DFT results

## gas-phase abstraction MoO2(acac)2 + CH3 → MoO2(CH3C(O)CHC(CH2)O)(acac) + CH4, acac: acetylacetonate
ωB97X-D3(BJ) results
entropy of activation at 298 K with respect to the free reactants (doublet channel, 1 bar standard state): -142.9 J/(mol K)
ZPE contribution to ΔH‡ relative to the separated reactants on the doublet surface: -1.7 kJ mol⁻¹

## non-crystalline In2O3, O atom (neighbours In at 2.08 Å (which has 4 O), In at 2.11 Å (5 O), In at 2.17 Å (6 O)), pristine, quenched model 7
r2SCAN ΔSCF results
remark: not checked against measurements; a learned potential made the glass
ΔBE(O 1s) relative to the O mean in the defect-free film: -0.25 eV

## sinoite (Si2N2O), F substitutional on O complexed with antisite N on the O sublattice, most stable geometry for each charge state
HSE06 results
remark: not checked against measurements
relaxation volume in charge state 0: 3.4 Å³
formation energy sensitivity to equibiaxial tensile strain in the (001) plane for the defect with charge 0, ∂E_form/∂ε: -73 meV/%
slope of defect formation energy vs. axial tensile strain, uniaxial stress in the [100] direction, q = 0: -44 meV/%

## Ta-terminated (0001) face of θ-TaN, ordered monolayer of the thiol C12H26S (R-SH → RS* + ½ H2, R = dodecyl)
optB88-vdW on rev-vdW-DF2 geometries results
remark: this kind of calculation missed its lab check
grafting density σ with minimum energy per molecule (σ = 3.84, 4.48 or 5.38): 4.48 molecules/nm²

## amorphous indium-gallium oxide (3:1 In:Ga), In atom (neighbours O at 2.11, 2.14, 2.20 and 2.53 Å; nearest metal In at 3.30 Å; 2.01 Å from the defect) with the most spin in its sphere at an O vacancy holding one H (charge 0; as H on metal; the missing O was bonded to 2 In and 1 Ga; nearest metals In at 2.0 Å, Ga at 2.2 Å, Ga at 2.9 Å, In at 3.3 Å and In at 3.6 Å)
r2SCAN results
remark: a learned potential made the glass; it may ionize in a larger cell; this form is never the stable one in HSE06
atomic s spin population ρs in the PAW sphere: 0.198 electrons
p component of the local spin magnetization in the PAW sphere: 0.065 electrons
d contribution to the atomic spin moment inside the PAW sphere: -0.004 electrons

## BN (F-43m), nickel on the boron site at the undissociated screw dislocation, b = 1/2⟨110⟩, line direction ⟨110⟩, lowest-energy core structure found, one defect per 10.2 Å of line
HSE06 on r2SCAN geometries results
remark: the same calculation in r2SCAN missed its lab check in Si
dislocation binding energy for a Fermi level 1.71 eV above the valence band maximum, positive if attractive: 1.80 eV
dislocation binding energy for a Fermi level 4.51 eV above the valence band maximum, positive if attractive: 2.05 eV

## elementary step cyclo[CH(SiI2)CHCHCHCH]* → cyclo[CH(SiI)CHCHCHCH]* + I* on NiSi(010) with mixed Ni/Si termination (lattice setting b < a < c)
rev-vdW-DF2 results
remark: this method missed its lab check; a bond is so stretched that an adsorbate may be little more than its pieces
intrinsic activation energy of the surface step, from the adsorbed reactant: 0.10 eV

## amorphous GeSe, reaction Ge-Se + HCl → Ge-Cl + H-Se of one molecule with one Ge-Se bond, at one 2.55 Å bond picked for a low transition state, with the attacked Ge bonded to 2 Se, and the leaving Se to 2 Ge at an angle of 107° to the bond
r2SCAN+rVV10 results
remark: this method missed its lab check on reaction energies; a learned potential made the glass; the attacked bond doesn't fully break
ΔEr with respect to the isolated gas molecule and the empty glass host (exothermic if < 0): 0.06 eV

## clean Si0.25Ge0.75(001) (2 × 1), band of the bend of SiH bonded to two Cl and Si (the higher in wavenumber of 2 such; one mode per cell) at the reacting site after the step SiH2Cl2(g) → SiHCl2* + H* (at the two atoms of one dimer (bare Si and bare Si)), in-plane cell area of 2.5 nm²
PBEsol results
remark: not checked against measurements; the product may have lower forms
infrared intensity per cell for polarization perpendicular to the surface: 0.2 km/mol

## Al–O bond cleavage in AlCl2(H2O)-OAl(OH)2(H2O) (a cluster model of Al2O3) by F⁻ in aqueous solution, explicit solvation by 3 further H2O, 1 mol dm⁻³ etchant, mechanism in which the metal first coordinates the new ligand
PBE0-D3(BJ)/SMD//B3LYP-D4 results
remark: this method missed its lab check; the metal has fewer neighbors than in many solids, so may react far more easily than its film; the metal may hold too few waters; ωB97M-V's barriers on metals are below measured ones; forms with a further bridge, which can be much lower, were left out
largest free energy barrier at 25 °C measured from the reactants or any preceding minimum: 39.2 kJ mol⁻¹
log10 k (Eyring, per bond, k in s⁻¹, 25 °C, 1 M etchant): 5.9

## chlorine-passivated α-Al2O3(0001), 5.1 terminal Cl + 5.1 bridging OH per nm², Si atom (in C4H13N2Si; bonded to H and 2 N, and to O of the surface) of the adsorbed product of the step O-H* + SiH(NMe2)3 → O-SiH(NMe2)2* + HNMe2, adsorbed at a surface density of 0.73 × 10¹⁴ per cm²
PBEsol ΔSCF on r2SCAN+rVV10 geometries results
remark: not checked against measurements; the product may have lower forms
Si 2p3/2 binding energy shift referenced to Si bonded to H and 3 N in gaseous SiH(NMe2)3: 2.36 eV

## hydroxylated monoclinic HfO2(-111), with 2.3 terminal OH and 2.3 bridging OH per nm², gain peak (mostly the O-H stretch of hydrogen-bonded OH bonded to two Hf; the lower in wavenumber of 2 such) in the infrared difference spectrum (after less before, reacting groups only, field normal to the surface, 20 cm-1 line width) of the step O-H* + Si2Cl6 → O-Si(SiCl3)Cl2* + HCl (SiCl3 = trichlorosilyl), 1.3 nm² cell
r2SCAN+rVV10 results
remark: such values missed their lab check in r2SCAN+rVV10; the product may have lower forms
harmonic vibrational wavenumber ν̃: 3249 cm⁻¹

## rutile GeO2 (P4_2/mnm), Tc substitutional on Ge, charge -1, spin 1, about D2h symmetry, nucleus: Ge with 6 O at 1.83 to 1.93 Å, 2.9 Å from the atom with the most spin, mean of 2 alike
r2SCAN on HSE06 geometries results
e²qQ/h of ⁷³Ge: -26.8 MHz
atomic spin population (Voronoi partitioning): -0.003 electrons

## W2N (I41/amd), free-standing 0.93 nm diameter [100] nanowire, 24 atoms per repeat, as W16N8
r2SCAN results
fraction of bulk bonds broken in the ideal cut (bond cutoff 2.53 Å): 17 %
proportion of under-coordinated atoms in the unrelaxed, as-cut geometry: 50 %

## AlI3 adsorbed on Al/Ni-terminated NiAl(110) precovered with 3.7 (Cp) per nm², 1.64 nm² cell
r2SCAN+rVV10//rev-vdW-DF2 results
remark: the same calculation in rev-vdW-DF2 missed its lab check on clean surfaces; an adsorbed state may be short-lived; it may split as it lands; the clean surface's cell may differ in width; it binds differently on the clean surface
E_ads − E_ads(clean surface), positive if weaker: 0.69 eV

## gas-phase reaction AlMe2Et → AlHMe2 + C2H4
transition-state theory on ωB97M(2)//PBE0-D3(BJ) results
remark: not checked against measurements
log10(k∞/s⁻¹) at 300 °C: -0.5
log10(k∞/s⁻¹) at 400 °C: 1.5

## IrSi (Pnma), I in an interstitial position, alternative low-energy site, I kicks out a host Si atom and occupies its site, coordinated by 6 Ir and 3 Si, 0.13 Å from the nearest ideal Si position, with host Si displaced off-lattice
r2SCAN results
I Bader charge: 0.32 e
V_Bader(I): 18.7 Å³

## amorphous In-Ga-Zn oxide (In:Ga:Zn = 3:1:1), In atom (bonded to 5 O; 2.62 Å from the defect) at interstitial H (charge +1; as a hydroxyl; nearest metals In at 2.4 Å, Zn at 2.5 Å, Zn at 2.6 Å, In at 2.6 Å and In at 2.6 Å)
HSE06 on r2SCAN geometries results
remark: such values missed their lab check, which had only other elements; a learned potential made the glass
¹¹⁵In quadrupole coupling C_Q (eQV_zz/h): -293 MHz

## GaP(001)-(2×2):H, reaction Si2H6(g) + H* → SiH3* + SiH4(g) (exchange with a surface group; the molecule's Si atom bonds to the surface group's H atom, and the rest of the molecule stays on the surface) at a surface P atom, H coverage of one per dimer, A = 1.18 nm²
r2SCAN+rVV10 results
remark: not checked against measurements
reaction barrier with respect to the adsorbed initial state: 1.78 eV
energy of the transition state with respect to the infinitely separated reactants: 1.31 eV
activation barrier for the reverse reaction, starting from the adsorbed products: 1.25 eV
overall barrier height including desorption, max(Ej − Ei) over all states i and later states j: 1.78 eV

## clean TiO2(110) (rutile), band of the Mo-O stretch of O bonded to Mo (one mode per cell) at the reacting site after the step MoO2Cl2 → MoO2Cl* + Cl*, in-plane cell area of 1.1 nm²
rev-vdW-DF2 results
remark: such values missed their lab check in r2SCAN+rVV10; the product may have lower forms
harmonic vibrational wavenumber ν̃: 1003 cm⁻¹

## a single Co adatom on Mo(110) with Sb in a quarter of its top layer
PBEsol results
remark: the same calculation in r2SCAN+rVV10 missed its lab check on metal adatoms; the adatom is metastable, as it's lower once it enters or rearranges the surface; functionals disagree on its spin; the added element's arrangement is assumed
adsorption energy relative to the free atom (negative = bound): -4.492 eV

## wurtzite AlN, B substitutional on Al complexed with a Zr substitutional on Al, most stable geometry for each charge state
HSE06 results
remark: not checked against measurements
change in defect formation energy at -1.5% volumetric strain under hydrostatic deformation, charge state -1, Fermi level at the VBM: 87 meV
change in defect formation energy at +1.5% volumetric strain under hydrostatic deformation, charge state -1, Fermi level at the VBM: -92 meV
E_form(ε_biax = +2%) − E_form(ε_biax = 0), (001) plane, q = -1, EF = EV: -566 meV
change in defect formation energy at -1% strain under uniaxial stress along [100] for charge state -1, most favorable orientation, Fermi level at the VBM: -2 meV
change in defect formation energy at +1% strain under uniaxial stress along [100] for charge state -1, most favorable orientation, Fermi level at the VBM: -148 meV

## isolated slab with 6 metal-atom layers built from bulk P21/c Hf0.5Zr0.5O2 in the (001) orientation, Hf and Zr alternating by plane, 2×1 in-plane cell, bare surfaces, substitutional Mg on Hf (1) and O vacancies (1) per 53 Å² cell, dopants in the subsurface cation layer at the face with the lower undoped vacuum level
r2SCAN+rVV10 results
remark: not checked against measurements
average effective coordination number (ECN) of magnesium atoms: 4.7
average Mg bond length: 2.006 Å
⟨q_Bader⟩ of Mg: 1.68 e
min. V_O–Mg spacing: 2.89 Å
average bond vector change in regions remote from the dopants: 0.05 Å

## gas-phase dissociative electron attachment e⁻ + Hf(CF3)(NMe2)3 → Hf(CF3)(NMe2)2⁻ + NMe2
r2SCAN-D4//ωB97X-D3(BJ) results
remark: not checked against measurements
thermodynamic threshold energy at 0 K: 3.70 eV